DFT results

| Formula | Functional | Remark | GBE (grain boundary energy) [J m⁻²] |
|---|---|---|---|
| (31-41) twin boundary in hcp Hf | GGA-PBEsol | the same calculation in r2SCAN missed its lab check | 0.760 |